First-principles data

scheelite-type calcium molybdenum oxide(001) surface, d_slab = 11.3 Å
functional: rev-vdW-DF2
electron affinity: 4.3 eV

Ca2CdSb2(010) surface [Cmc21, No. 36], d_slab = 8.6 Å
functional: DFT-HSE06
electron affinity: 2.5 eV

ordered Mg0.4Cd0.2Zn0.4Se(100) surface [I-4m2, No. 119], d_slab = 8.2 Å
functional: r²SCAN+D4
electron affinity: 3.7 eV

SrY2F8(001) surface [C2, No. 5], d_slab = 15.4 Å
functional: DFT (LDA)
electron affinity: 2.0 eV